DFT results

Task: estimate the PBE result for YScSi2O7 (C2/c) (C2 order with 33% unlike pairs) (remark: doubtful: it includes the strain energy of another functional's geometry).
Answer: energy per atom referenced to the C2-ordered phase with 100% unlike pairs 19.83 meV/atom